DFT results

Calculations on the (11-20) facet of rhombohedral NiAl (R-3m, rhombohedral) (thickness t = 5.5 Å) with PBE yield a surface energy per unit area of 1.65 J m-2.